Formula; Case; Theory; Remark; Br-Zr distance in the product between the atoms that were meant to bond [Å]
fluorinated monoclinic ZrO2(-111), with 18.0 F per nm²; ligand transfer F* + HBr → Br* + HF, which hands Br to a top Zr atom (originally bonded to 5 F and 3 O), 1.33 nm² cell; r²SCAN+rVV10; "the ligand ends on another atom; the starting site has a lower form; the surface is metastable, as it has a lower form"; 4.25